Calculated properties

* tantalum dioxide (R-3m, rhombohedral): rVV10 density of states within about 0.2 eV of the Fermi level 0.794 states/eV per atom, elastic constant C11 167.2 GPa, elastic constant C12 181.9 GPa, elastic constant C13 38.36 GPa, elastic constant C33 50.32 GPa, elastic constant C44 13.95 GPa